| crystal | symmetry | system | method | result |
|---|---|---|---|---|
| Pb2TiZrO6 | P4mm, #99 | - | TPSSh | theoretical smallest valence-to-conduction band gap at the same k-point 3.050 eV |
| Cs2K2BeSb2 | R-3m, #166 | - | r²SCAN | theoretical smallest valence-to-conduction band gap at the same k-point 1.334 eV |
| Sb4S5 | P21, #4 | at 1 GPa | HSE06+D3(BJ) | theoretical smallest valence-to-conduction band gap at the same k-point 2.026 eV |
| HfZrO4 (hafnium zirconate) | I-4m2, #119 | at 10 GPa | DD-r²SCANH | theoretical smallest valence-to-conduction band gap at the same k-point 7.045 eV |
| Cs3TlF4 | R3m | +1% biaxial strain in the (0001) plane | GW (G0W0@r²SCAN) | theoretical smallest valence-to-conduction band gap at the same k-point 7.309 eV |
| Pb3Sn3SeS5 | Cm, #8 | under biaxial strain of +1.5% in the (100) plane | HSE06 | theoretical smallest valence-to-conduction band gap at the same k-point 1.355 eV; strain energy per atom 1.923 meV atom⁻¹; average in-plane normal stress (+ tensile, − compressive) 0.708 GPa |
| Pb3S2Se | P4/mmm, #123 | - | r²SCAN | theoretical smallest valence-to-conduction band gap at the same k-point 0.564 eV |
| Ba3Zn3AsP2H3 | R3, #146 | - | HSE06 | theoretical smallest valence-to-conduction band gap at the same k-point 2.364 eV |